| formula | system | theory | remark | ⁶⁷Zn Fermi contact coupling constant [MHz] | smallest-magnitude ⁶⁷Zn A-tensor principal component [MHz] | intermediate-magnitude principal component of the zinc-67 hyperfine interaction [MHz] | ⁶⁷Zn hyperfine principal value (largest in magnitude) [MHz] |
|---|---|---|---|---|---|---|---|
| amorphous InGaZnO4 of low density (5.53 g/cm³) | Zn atom (neighbours O at 1.85, 1.90 and 1.93 Å; nearest metal Ga at 3.01 Å; 2.41 Å from the defect) at an O vacancy holding one H (charge 0; as H on metal; the missing O was bonded to 2 In and 1 Zn; nearest metals In at 1.9 Å, In at 2.3 Å, Zn at 2.4 Å, In at 3.2 Å and Zn at 3.3 Å) | DFT-r2SCAN | not checked against measurements; a learned potential made the glass; the isotropic part lacks core polarization; this form is never the stable one in HSE06 | 1.8 | 0.1 | 1.1 | 4.3 |
| amorphous gallium zinc oxide with an atomic Ga:Zn ratio of 1:5 | Zn atom (neighbours O at 1.90, 1.98 and 2.00 Å; nearest metal Ga at 2.68 Å; 1.94 Å from the defect) at an O vacancy (charge +1; the missing O was bonded to 1 Ga and 3 Zn; nearest metals Ga at 1.5 Å, Zn at 1.9 Å, Zn at 2.2 Å, Zn at 2.3 Å and Zn at 3.4 Å) | LAK on r²SCAN geometries | not checked against measurements; a learned potential made the glass; the isotropic part lacks core polarization; this form is never the stable one in HSE06 | 140 | 127 | 131 | 162 |
| amorphous gallium zinc oxide with an atomic Ga:Zn ratio of 2:1 | Zn atom (neighbours O at 1.96, 1.99, 2.00, 2.08 and 2.19 Å; nearest metal Ga at 2.79 Å; 4.41 Å from the defect) at interstitial H (charge 0; as H on metal; nearest metals Zn at 1.7 Å, Zn at 1.8 Å, Zn at 2.1 Å, Ga at 3.3 Å and Ga at 3.5 Å) | DFT-r2SCAN | a learned potential made the glass; the isotropic part lacks core polarization; this form is never the stable one in HSE06 | -24.0 | -17.9 | -19.7 | -34.4 |
| amorphous gallium zinc oxide with an atomic Ga:Zn ratio of 1:2 | Zn atom (neighbours O at 1.90, 1.90, 1.98 and 2.22 Å; nearest metal Ga at 2.84 Å; 4.76 Å from the defect) at an O vacancy (charge +1; the missing O was bonded to 1 Ga and 2 Zn; nearest metals Ga at 1.7 Å, Zn at 2.0 Å, Zn at 2.3 Å, Ga at 3.2 Å and Ga at 3.5 Å) | HSE06 on r²SCAN geometries | not checked against measurements; a learned potential made the glass; the isotropic part lacks core polarization; this form is never the stable one in HSE06 | 18.2 | 17.0 | 17.8 | 20.0 |
| In-Ga-Zn oxide (amorphous, 1:3:6 metal atomic ratio) | Zn atom (neighbours O at 1.96, 2.01, 2.15, 2.20 and 2.41 Å; H at 1.81 Å; nearest metal Zn at 2.82 Å; 1.81 Å from the defect) at interstitial H (charge 0; as H on metal; nearest metals Zn at 1.8 Å, Zn at 1.8 Å, Ga at 2.9 Å, Ga at 2.9 Å and Zn at 3.2 Å) | LAK on r²SCAN geometries | a learned potential made the glass; the structure isn't a minimum in HSE06; the isotropic part lacks core polarization; this form is never the stable one in HSE06 | -19.0 | -2.8 | -25.4 | -28.9 |
| amorphous gallium zinc oxide with an atomic Ga:Zn ratio of 1:1 | Zn atom (neighbours O at 1.91 and 1.92 Å; nearest metal Ga at 2.66 Å; 2.25 Å from the defect) with the most spin in its sphere at an O vacancy holding one H (charge 0; as H on metal; the missing O was bonded to 2 Ga and 2 Zn; nearest metals Zn at 1.9 Å, Ga at 2.1 Å, Ga at 2.1 Å, Zn at 2.3 Å and Zn at 3.2 Å) | HSE06 on r²SCAN geometries | not checked against measurements; a learned potential made the glass; the isotropic part lacks core polarization; this form is never the stable one in HSE06 | 436 | 422 | 426 | 460 |
| In-Ga-Zn oxide (amorphous, 1:1:2 metal atomic ratio) | Zn atom (neighbours O at 2.03, 2.06, 2.08, 2.14 and 2.48 Å; nearest metal Zn at 2.93 Å; 2.38 Å from the defect) at interstitial H (charge 0; as H on metal; nearest metals Zn at 1.8 Å, Zn at 2.4 Å, Zn at 2.4 Å, Zn at 2.7 Å and Zn at 3.1 Å) | LAK on r²SCAN geometries | a learned potential made the glass; the isotropic part lacks core polarization; this form is never the stable one in HSE06 | -11.1 | -9.5 | -11.6 | -12.1 |
| amorphous In-Zn oxide (In:Zn = 1:2) | Zn atom (neighbours O at 1.88, 1.90 and 1.97 Å; H at 1.66 Å; nearest metal Zn at 2.77 Å; 1.66 Å from the defect) at interstitial H (charge 0; as H on metal; nearest metals Zn at 1.7 Å, In at 2.2 Å, Zn at 2.3 Å, Zn at 2.7 Å and In at 3.2 Å) | DFT-r2SCAN | a learned potential made the glass; the structure isn't a minimum in HSE06; the isotropic part lacks core polarization; this form is never the stable one in HSE06 | -55.2 | -31.6 | -59.5 | -74.4 |
| In-Ga-Zn oxide (amorphous, 1:1:4 metal atomic ratio) | Zn atom (neighbours O at 1.96, 2.00 and 2.07 Å; nearest metal Zn at 2.71 Å; 1.64 Å from the defect) with the most spin in its sphere at an O vacancy (charge +1; the missing O was bonded to 1 In and 2 Zn; nearest metals Zn at 1.6 Å, Zn at 1.7 Å, Zn at 2.7 Å, In at 3.0 Å and In at 3.1 Å) | DFT-r2SCAN | not checked against measurements; a learned potential made the glass; it may ionize in a larger cell; the isotropic part lacks core polarization; this form is never the stable one in HSE06 | 341 | 330 | 332 | 361 |